Simulation summary

Ni4Ga3Ge (R3) by DFT-HSE06 -> mean density of states in a window of roughly ±0.2 eV centred on EF 0.179 states/eV per atom
YZrN2 (P4/mmm, no. 123) by DFT-PBEsol -> atomic volume 12.9 A^3/atom
alpha-rhombohedral boron, uniaxial strain ∥ [11-20]: +1.6% by TASK -> hole effective mass (harmonic mean over directions) 0.252 mₑ; vs observed: unstrained B (β-rhombohedral, R-3m): hole mass 1.8 m_e
InGa4P2As3 (Imm2, no. 44) by DFT-HSE06 -> theoretical energy band gap 1.39 eV